{"compound": "SnLa2BaO6", "space_group": "R3", "system": "uniaxial strain ε = -3% along [0001]", "method": "HSE06", "calculated smallest direct gap [eV]": 5.133}